Calculated properties

Task: estimate the r2SCAN+rVV10 result for anatase TiO2 ((100) film at -2% biaxial strain, space group Imma) (remark: not checked against measurements).
Answer: average Ti bond length 1.931 Å, smallest nearest-neighbor distance around Ti 1.893 Å, effective coordination number of Ti 5.9, largest titanium shift from the ideal position 0.03 Å and largest oxygen shift from the ideal position 0.02 Å

Q: What does r2SCAN+rVV10 give for anatase TiO2 with 1 Y for Ti and 1 F for O in 8 formula units (lowest arrangement found, stress-free, space group Cm) (remark: not checked against measurements; functionals give different space groups)?
A: The average Ti bond length is 1.937 Å, the smallest nearest-neighbor distance around Ti is 1.857 Å, the effective coordination number of Ti is 5.8, the largest titanium shift from the ideal position is 0.28 Å, the average Y bond length is 2.220 Å and the smallest nearest-neighbor distance around Y is 2.127 Å.

Task: estimate the r2SCAN+rVV10 result for anatase TiO2 with 1 Zr for Ti in 8 formula units ((101) film at -2% biaxial strain, space group Cm) (remark: not checked against measurements).
Answer: average Ti bond length 1.937 Å, smallest nearest-neighbor distance around Ti 1.868 Å, effective coordination number of Ti 5.9, largest titanium shift from the ideal position 0.14 Å, average Zr bond length 2.052 Å and smallest nearest-neighbor distance around Zr 2.014 Å

Q: What does r2SCAN+rVV10 give for α-PbO₂-structured TiO₂ with 2 Al replacing Ti and 1 vacant O site for every 16 formula units (single quasirandom supercell with P1 symmetry at zero stress) (remark: not checked against measurements; the α-PbO2-type cell's phonons weren't tested)?
A: The average Ti bond length is 1.937 Å, the effective coordination number of Ti is 5.5, the average Al bond length is 1.849 Å and the effective coordination number of Al is 4.9.